Calculated properties

In<sub>2</sub>PtRu (space group P4/mmm) by DFT (r2SCAN) -> E<sub>f</sub> -0.3 eV atom⁻¹
NpTl<sub>2</sub>O<sub>4</sub> (space group I4/mmm) by r2SCAN shifted to the HSE06 gap -> n<sub>o</sub>(589 nm) 2.33, n<sub>c</sub>(589 nm) 2.37
Al<sub>2</sub>La<sub>3</sub>Ge<sub>4</sub> (space group C2/m) by DFT (r2SCAN) -> bare plasma frequency ω<sub>pl</sub> 3.05 eV, rms Fermi velocity ⟨v_F²⟩^(1/2) 4.30 ×10⁵ m/s, ρ·λ 24.3 ×10⁻¹⁶ Ω m², smallest principal plasma frequency 2.64 eV, plasma frequency along the direction where it is highest 3.28 eV, figure of merit ρλ along the optimal transport axis 21.9 ×10⁻¹⁶ Ω m²
Nb<sub>2</sub>NiO<sub>6</sub> (space group Pbcn) by hybrid DFT (HSE06) -> calculated energy band gap 4.2 eV [experimental value: band gap = 2.2 eV (columbite-type orthorhombic)]
NiMgGe (space group I4/mmm) by DFT (r2SCAN) -> unscreened free-carrier plasma energy ħω_p 4.74 eV, lowest of the three principal unscreened plasma energies 2.81 eV, lowest bulk plasmon energy 16.32 eV, −ε′/ε″ (633 nm) 0.14, solar absorptance of an opaque sample 42 %, visible light transmission (VLT) through a 10 nm film 34 %
ThTl<sub>2</sub>I<sub>2</sub>Br<sub>4</sub> (space group C2/m) by r2SCAN+rVV10 shifted to the HSE06 gap -> threshold energy for direct absorption of 1 per micrometer 4.49 eV, calculated absorption onset relative to the band gap 0.31 eV, threshold energy for direct absorption of 10 per micrometer 4.62 eV, absorption coefficient at 589 nm from direct transitions 0.00 per μm, theoretical maximum power conversion efficiency of a 0.5 μm thick solar cell from direct absorption 0.0 %
BaSbF (space group P2<sub>1</sub>/m) by r2SCAN+rVV10 -> total DOS at the Fermi energy calculated with SOC 0.09 per eV per atom
Gd<sub>4</sub>N<sub>2</sub>Se<sub>2</sub>S (space group C2/m) by DFT (r2SCAN) -> magnetic moment 0.0 Bohr magnetons per atom
Pt<sub>9</sub>CoZr<sub>2</sub> (space group P4/mmm) by DFT (r2SCAN) -> total DOS at the Fermi energy calculated with SOC 0.59 per eV per atom, spin-orbit-corrected cohesive energy E<sub>coh</sub> 5.93 eV atom⁻¹
tetragonal TmRh₄B₄ (space group P4₂/nmc, No. 137) by DFT (r2SCAN) -> V<sub>zz</sub> at the Rh nucleus -2.98 ×10²¹ V/m², asymmetry parameter of the electric field gradient at Rh 0.47, V<sub>zz</sub> at the B nucleus -0.43 ×10²¹ V/m², asymmetry parameter of the electric field gradient at B 0.44, magnitude of C<sub>Q</sub>(B) 0.422 MHz, highest NQR transition frequency for B 0.218 MHz
USc<sub>2</sub>MnO<sub>8</sub> (space group Cmmm) by r2SCAN+U shifted to the HSE06 gap -> refractive index in the long-wavelength limit 2.27, high-frequency dielectric constant 5.17, n at 589 nm 2.38, long-wavelength birefringence 0.283, refractive-index anisotropy at 589 nm 0.325, V-number 16
NiAs-type CrTe by DFT (r2SCAN) -> mean ε2 over 800–2500 nm (interband only, no Drude term) 16
CuInPoSe (space group I212121) by r2SCAN+rVV10 -> centre of gravity of the occupied Po 6p states with respect to the Fermi energy -3.01 eV, Se 4p electron count per atom (filled states) 4.7, centre of gravity of the occupied Se 4p states with respect to the Fermi energy -3.87 eV
ordered Sr<sub>1.5</sub>Ca<sub>1.5</sub>Pd<sub>2</sub> (space group Amm2) by DFT (r2SCAN) -> mean atomic volume 28 Å³ per atom
C12H16Cl2CuN4O4 (space group P21/c) by hybrid DFT (HSE06) -> calculated energy band gap 4.2 eV
PtTa<sub>4</sub>Zr<sub>9</sub> (space group P6<sub>3</sub>/mmc) by DFT (r2SCAN) -> E<sub>f</sub> -0.2 eV atom⁻¹